AlAg7 [No. 47] by DFT-PBEsol (remark: without LO-TO splitting) => highest Γ-point phonon frequency 225 1/cm
InGa2B2As5 [No. 44] by MACE-MPA-0 (machine-learned potential) (remark: without LO-TO splitting) => highest Γ-point phonon frequency 433 1/cm
Sn4PdAu2 [No. 166] by DFT-PBEsol (remark: without LO-TO splitting) => highest Γ-point phonon frequency 180 1/cm
ordered Cd0.75Zn0.25S0.5Te0.5 [No. 6] by MACE-MPA-0 (machine-learned potential) (remark: without LO-TO splitting) => highest Γ-point phonon frequency 237 1/cm
HgCdBeSe3 [No. 156] by DFT-PBEsol (remark: without LO-TO splitting) => highest Γ-point phonon frequency 518 1/cm
Ta2W3Co4 [P-3m1] by PET-OMat-S (machine-learned potential) (remark: without LO-TO splitting) => highest Γ-point phonon frequency 196 1/cm
C54H58Ge2 [No. 2] by rVV10 (remark: without LO-TO splitting) => highest Γ-point phonon frequency 3142 1/cm
NiTiSi3 [No. 65] by DFT-PBEsol (remark: without LO-TO splitting) => highest Γ-point phonon frequency 544 1/cm
Bi2Ba2S7 [No. 74] by MACE-MPA-0 (machine-learned potential) (remark: without LO-TO splitting) => highest Γ-point phonon frequency 295 1/cm
Na2CsAs [No. 160] by DFT-PBEsol (remark: without LO-TO splitting) => highest Γ-point phonon frequency 207 1/cm
TlYB2O6 [No. 148] by MACE-MPA-0+D3(BJ) (machine-learned potential) (remark: without LO-TO splitting) => highest Γ-point phonon frequency 1123 1/cm
HfBe2 [No. 191] by PET-MAD-S 1.6 (machine-learned potential) (remark: without LO-TO splitting) => highest Γ-point phonon frequency 583 1/cm
CrAl2Mo2C5 [R3m] by SevenNet-0 (machine-learned potential) (remark: without LO-TO splitting) => highest Γ-point phonon frequency 714 1/cm
AlPdCl6 [No. 2] by PET-OMAD-S (machine-learned potential) (remark: without LO-TO splitting) => highest Γ-point phonon frequency 381 1/cm
PtZr3 [No. 63] by PET-OMat-S (machine-learned potential) (remark: without LO-TO splitting) => highest Γ-point phonon frequency 211 1/cm
ordered Cd0.5Hg0.5Se0.5Te0.5 [No. 25] by DFT-PBEsol (remark: without LO-TO splitting) => highest Γ-point phonon frequency 171 1/cm